Calculated properties

r²SCAN gives Ce_Sn-doped Zn₂SnO₄ (P₄₁₂₂) at 12.5% site fraction, 1.5×10²¹ Ce/cm³ (periodic dopants in charge state q = 0, undoped lattice parameters from r2SCAN, w/o SOC) (remark: the same calculation in HSE06 missed its lab check) a theoretical ΔEg on doping (host-like band edges) of 0.203 eV.
HSE06 predicts that a Ca substitutional on Zr adjacent to a Ta substitutional on Zr in m-ZrO₂ (charge -2, spin 1/2, about C1 symmetry, nucleus: Ca with 7 O at 2.22 to 2.43 Å, part of the defect, 3.31 Å from the atom with the most spin) (remark: the isotropic part lacks core polarization) has a principal ⁴³Ca hyperfine coupling smallest in magnitude of -0.25 MHz, a ⁴³Ca hyperfine tensor eigenvalue of intermediate absolute value of -0.27 MHz and a largest-magnitude principal value of the ⁴³Ca hyperfine tensor of -0.66 MHz.
HSE06 predicts that interstitial Si near the interface of HfO2/SiO2 on Si(001) (2.2 Å into the amorphous SiO2 from interface 2, the first interface of SiO2 with HfO2, bonded to 4 O at charge +2, bonded to 2 O at charge 0) (remark: one site in one model; the defect moves or rebonds away from this site) has a total spin moment in charge state 0 of 0.00 μB, a length of the shortest bond formed by the Si atom, with O, charge state 0 of 1.604 Å and an atomic charge of Si in the intrinsic atomic orbital basis, charge state 0 of 0.90 e.
r²SCAN+rVV10 with HSE06 band edges + a hydrogenic model with r²SCAN's band mass predicts that a Hf substitutional on Pb in rock salt PbSe (remark: spin-orbit coupling matters here, and is left out; less sure for a partly filled d or f shell; this method missed its lab check) has a double donor level (+1/+2) above Ev of 0.72 eV, a double donor level (+1/+2) below Ec of 0.00 eV, a donor level (0/+1) above Ev of 0.72 eV and a donor level (0/+1) below Ec of 0.00 eV.
r²SCAN predicts that an O atom (bonded to 2 In and 1 Ga; to 3 In and 1 Ga without the defect; 2.70 Å from the defect) at an O vacancy holding two H (charge 0; as two H on metals; the missing O was bonded to 3 In; nearest metals In at 1.9 Å, In at 2.1 Å, In at 2.3 Å, In at 3.1 Å and Ga at 3.4 Å) in amorphous In-Ga-Zn oxide (In:Ga:Zn = 2:1:1) (remark: not checked against measurements; a learned potential made the glass; with the core hole its sign may differ) has an initial-state oxygen 1s core-electron binding energy minus its mean value in the film without defects of -0.13 eV and an O 1s binding energy shift without final-state effects, relative to the same atom in the absence of the defect of -0.18 eV.
rev-vdW-DF2 predicts that HCOOH on O-precovered Ru(0001) (5.9 O/nm²) (surface cell area 1.02 nm²) (remark: this method missed its lab check on clean surfaces) has an adsorption energy E_ads (negative = bound) of -1.00 eV and a weakening of adsorption relative to the clean surface (positive if weaker) of -0.16 eV.
one-shot HSE06 on r²SCAN+rVV10 orbitals and geometries predicts that a free-standing (112) film of 8 cation layers cut from tetragonal (P42/nmc) HfO2 (indexed on a 3.6 × 3.6 × 5.2 Å cell, with 3 × (O added as a peroxide) on each face per 36 Å² cell) (remark: not checked against measurements; the bare film is only metastable; it may have no barrier to the lower form; only metastable) has an energy of the peroxide-bearing film minus that of the bare film and the O₂ consumed, per added O of 0.442 eV and a ΔIP vs. bare film (bulk VBM reference, mean of both surfaces) of 2.61 eV.
HSE06 ΔSCF gives a Ge atom (bonded to 2 Si at 2.41 Å and 1 Ge at 2.58 Å; 2.1 Å from the defect's centre; 0.6 Å into the Si0.5Ge0.5 from the interface) at a Ge vacancy (charge 0; 2.1 Å into the Si0.5Ge0.5 from the interface) in a stack of pseudomorphic Si0.5Ge0.5 on Si(001) (remark: atoms' shifts narrowly missed their lab check; one small model of the interface) a Ge 2p XPS peak shift towards higher binding energy from the mean peak position inside defect-free Si₀.₅Ge₀.₅ of -0.10 eV.
PBEsol on HSE06 geometries gives interstitial Mo in alpha-Al2O3 (space group R-3c) (charge +1, spin 1/2, about Ci symmetry, nucleus: Al with 6 O at 1.80 to 2.17 Å and 1 Mo at 2.26 Å, 2.26 Å from the atom with the most spin, mean of 2 alike) a ²⁷Al quadrupolar coupling constant of -10.9 MHz and a spin density integrated over the atom's Voronoi cell of 0.004 electrons.
rev-vdW-DF2 gives the band of the C-C stretch of CH bonded to two C and Ru (the lower in wavenumber of 2 such; one mode per cell) at the reacting site before the step O-Ru(C5H5)(CO)2* + H2O → O-Ru(OH)(CO)2* + CpH (earlier: RuCpEt(CO)2 binds at O-H and loses Et as C2H6) on α-cristobalite SiO2(101) with 4.9 single silanols per nm² (1.6 nm² cell) (remark: such values missed their lab check in r2SCAN+rVV10) a vibrational frequency in the harmonic approximation of 1105 1/cm.
DD-PBE0 + transition-state theory with r²SCAN prefactors gives H interstitial in 3:1:2 (In:Al:Zn) amorphous In-Al-Zn oxide (remark: a learned potential made the glass; the activation energy is too high, to judge by measurements on In-Ga-Zn oxides) a sample-to-sample standard deviation of the diffusion activation energy, charge +1, 100–400 °C of 0.18 eV.
DD-r²SCAN + one-dimensional multiphonon theory with HSE06 coupling predicts that a K substitutional on Al in AlN (net spin moment: 0 μB for charge +2, 1 μB for charge +1) (remark: the spin is unsure; may be a broken-symmetry spin state; such values missed their lab check badly, and real capture can be far faster) has a hole capture cross-section σp at 300 K via direct multiphonon emission, defect charge q = +1 before capture of 3.5e-18 cm².
r²SCAN ΔSCF on r²SCAN+rVV10 geometries predicts that a surface Sn atom (bonded to 5 O, and to O of the adsorbate; 1.9 Å below the adsorbate-free surface's top heavy atom) beside the adsorbed product of the step OH* + HCOOH → O2CH* + H2O on hydroxylated rutile SnO₂(110) with terminal OH groups at 4.7 per nm² and bridging OH groups at 4.7 per nm² (adsorbed at a surface density of 0.78 × 10¹⁴ per cm²) (remark: its lab check passed, but had no case like this; its calibration, in a metal, may not carry over; the product may have lower forms) has a Sn 3d5/2 core-level binding energy (CLBE, from the surface's pre-adsorption vacuum level, aligned to one measured peak) of 492.39 eV.
r²SCAN+rVV10 predicts that the band of the symmetric Mo-O stretch of O bonded to three Mo (8 modes per cell) on Mo(110) covered by half a monolayer of O in 3-fold hollow sites with (2×1) periodicity (cell area 1.1 nm²) (remark: not checked against measurements) has an infrared intensity I⊥ (per cell, field perpendicular to the surface plane) of 41 km/mol.
rev-vdW-DF2 gives IrCl(CO)3 adsorbed on Ir(111) precovered with 3.9 C2H5 per nm² (1.03 nm² cell) (remark: this method missed its lab check on clean surfaces; the layer rearranges into a higher form than its reference, and a lower one may exist; an adsorbed state may be short-lived; it may split as it lands) an adsorption energy E_ads (negative = bound) of -2.62 eV and a weakening of adsorption relative to the clean surface (positive if weaker) of 0.71 eV.
one-shot HSE06 on r²SCAN+rVV10 orbitals and geometries gives a substrate-free ZrO₂ film with a thickness of 6 cation layers, cut parallel to the (010) plane of the polar Pca21 crystal (polar axis along c, 2×1 supercell, clean surfaces, 2 Y substituting for Zr in the second cation layer, 1 O vacancy, both per 54 Å² supercell) (remark: not checked against measurements; the doped film is only metastable) a doping reaction energy (reactant: bixbyite Y₂O₃, by-product: monoclinic ZrO₂) of -0.002 eV per Y.